{"formula": "rhombohedral Ga4InN5", "sg": "#166", "xc": "DFT-PBE", "remark": "doubtful: it includes the strain energy of another functional's geometry", "formation energy [eV/atom]": 0.11}
{"formula": "monoclinic ScSbSeTe2", "sg": "#8", "xc": "rev-vdW-DF2", "remark": "doubtful: it includes the strain energy of another functional's geometry", "formation energy [eV/atom]": -0.74}